Simulation summary

Formula & Case & Method & Remark & E_des of the gaseous product [eV] \\
\hline
hydroxylated α-quartz SiO2(0001) (9.7 geminal silanols/nm²) & etch step (*O)SiF3 + PF3(g) → *OPF2 + SiF4(g) (PF3 breaking the last Si-O back bond; once the site has reacted with 1 HF), lateral cell size: 1.44 nm² & HSE06-D3(BJ)//r2SCAN+rVV10 & not checked against measurements; a better way to the gas may need less & 0.27 \\